DFT results

Si-N bond breaking in silicon nitride (modeled by the cluster Si(OH)F2-NHSiH3) by an aqueous etchant of HF plus HCl, microsolvated by 3 additional H2O, c(preassociated etchant) = 1 mol/L, associative path by LC-ωPBE-D3(BJ)/SMD//B3LYP-D4 (remark: this method missed its lab check; the change with temperature is unreliable; ωB97M-V's Si-N barriers are far below those from measured etch rates) → common logarithm of the transition-state theory (TST) rate per bond per second with 1 molar pre-associated etchant at 80 °C 4.6